BiMgRb (space group P4/nmm, No. 129) was studied in HSE06 hybrid DFT, where its atomic volume equals 36.1 Å³/atom.

Within HSE12s, a Li(Zn) center in Ga₂Zn₂MgBa (space group P3̄m1, No. 164) (site fraction 1/18) is found to have a DOS within ~0.4 eV of EF of 0.404 states/eV per atom.

Within r2SCAN meta-GGA, In4PAs3 (space group Pmn21) (remark: doubtful: the gap is so narrow that the bands may be inverted) is found to have an orientationally averaged effective hole mass (harmonic average) of 0.060 m_e.

Within MVS, the (100) surface of BaNiAuP (space group P4/nmm) (7.7 Å film) is found to have a work function φ of 3.27 eV.

Within HSE06 hybrid DFT, a V(Al)⁰ center (site 3 of 5) in Al₅GaN₄P₂ (space group Cm, No. 8) (supercell of 24 atoms) is found to have a calculated widest gap in the density of states around EF of 0.289 eV and a calculated gap between the highest occupied and lowest unoccupied levels of 0.000 eV.

Within DFT (PBEsol), Co₂Sb₃ (space group R3̄c, No. 167) is found to have a DOS within ~0.2 eV of EF of 0.801 states/eV per atom.

RhRb₃F₆ (space group P1̄, No. 2) was studied in N12, where its calculated widest gap in the density of states around EF equals 2.256 eV and its calculated gap between the highest occupied and lowest unoccupied levels equals 2.256 eV.

In₃Ag₈(110) (space group C2/m, No. 12) (slab thickness = 3.7 Å) was studied in DFT-LDA, where its DOS within ~0.2 eV of EF equals 0.411 states/eV per atom.

Ag2HgSeI2 (space group Cmc21) was studied in PET-OMat-S (machine-learned potential), where its formation energy from the elements equals -0.32 eV/atom.

Within r2SCAN meta-GGA, a V(Cd)⁰ center (next to 2 Se and 2 Te) in Cd₆SSe₂Te₃ (space group C222, No. 21) (supercell of 24 atoms) is found to have an average outward relaxation of the first-neighbor shell around the defect of -0.350 angstrom and a max. displacement of host atoms of 0.853 angstrom.

A (101̄0)-cut slab of BaO (roughly 8 angstroms thick) was studied in DFT (PBEsol), where its calculated bandgap equals 1.71 eV.

Within r2SCAN meta-GGA, Al₃Cu₂Ta₃(112̄0) (space group P3m1, No. 156) (slab thickness = 8.7 Å) is found to have a surface energy per unit area of 1.78 J/m^2.